[DFT-PBEsol] TaZr₂C₂ (space group #15): K0 = 193 GPa
[r2SCAN+rVV10] Zn₃Ti₃O (space group #227): K0 = 153 GPa
[DFT-r2SCAN] Sc₄CP₂ (space group #55): K0 = 106 GPa
[DFT-r2SCAN] Ag₂Ba₃S₄ (space group #12): K0 = 48 GPa